DFT results

Calculations on Si6GeCSn4 [Pm, monoclinic] ((1,1) superlattice) with DFT-PBEsol yield a mean Ge–neighbor distance (4 nearest neighbors) of 2.424 angstrom and a mean C–neighbor distance (4 nearest neighbors) of 2.090 angstrom.